DFT results

[r²SCAN+rVV10] α-cristobalite SiO2(101) with 4.9 single silanols per nm², band of the O-H stretch of weakly hydrogen-bonded OH bonded to Si (the lower in wavenumber of 2 such; one mode per cell) at the reacting site before the step Mg-O-H* + Hf(NMe2)4 → Mg-O-Hf(NMe2)3* + HNMe2 (earlier: MgCp2 binds at O-H and loses Cp as CpH, then H2O replaces the grafted group's Cp with OH, releasing CpH), 1.6 nm² cell (remark: not checked against measurements; other bonds also changed, which the equation doesn't show): IR intensity per cell with the field normal to the surface = 0.3 km/mol